Computed values

Calculations on TaCo4Ga3 (I4/mmm) with r2SCAN yield a G-modulus of 98 GPa and an elastic modulus (E) of 252 GPa.
Calculations on CeCdTl (P6_3/mmc, #194) with r2SCAN yield a G-modulus of 35 GPa and an elastic modulus (E) of 86 GPa.
Calculations on BaIn2Te2S2 (Cccm, #66) with r2SCAN yield a G-modulus of 14 GPa and an elastic modulus (E) of 35 GPa.
With r2SCAN, we obtain for CoAl5 (I4/mcm, #140) a G-modulus of 57 GPa and an elastic modulus (E) of 145 GPa.
With r2SCAN, we obtain for pyrochlore Hg2Nb2O7 a G-modulus of 75 GPa and an elastic modulus (E) of 195 GPa.
With r2SCAN, we obtain for Zr2AsSe (R3m, #160) a G-modulus of 53 GPa and an elastic modulus (E) of 139 GPa.
Calculations on Sc7Ga2Te2 (Imm2, #44) with r2SCAN+rVV10 yield a G-modulus of 43 GPa and an elastic modulus (E) of 107 GPa.
Calculations on Au6Zn8Sn (R-3) with r2SCAN yield a G-modulus of 24 GPa and an elastic modulus (E) of 66 GPa.